First-principles data

compound; symmetry; theory; V/N [Å3/atom]
rhombohedral Sn3MgCs2Ge; R3m, No. 160; r²SCAN; 39
NiNbSe3; C2/m; r2SCAN+rVV10; 21
Sr2FeO4; Cmce; r2SCAN+U; 13
NHCl4; P-1; r2SCAN+D3; 22
hexagonal BeHg3Te2Cl4; P63mc, No. 186; r2SCAN+rVV10; 30
rhombohedral CdRuYH6; R3m, No. 160; r²SCAN; 10
orthorhombic ScBaS2Cl; Pnma, No. 62; r2SCAN+rVV10; 24
trigonal Gd5KS6; P-3m1, No. 164; r²SCAN; 23